Calculated properties

r2SCAN predicts that a (210)-oriented CuHfSi surface in Pnma (remark: on (210), with the saddle 0.31 eV below the gas) has a r2SCAN activation energy for NH3 dissociation from the gas phase of 0.00 eV. r2SCAN predicts that a (11-21)-oriented EuZn5 surface in P6/mmm (remark: on (11−21), N next to Eu, H to Eu and Zn) has a r2SCAN activation energy for NH3 dissociation from the gas phase of 0.51 eV, a r2SCAN E_act for NH3_ads dissociation of 1.41 eV and a r²SCAN transition state energy for dissociative chemisorption of NH3 of 0.509 eV.